{"formula": "MgZrRuGa", "sg": "F-43m", "xc": "SevenNet-l3i5 (machine-learned potential)", "formation energy [eV per atom]": -0.3}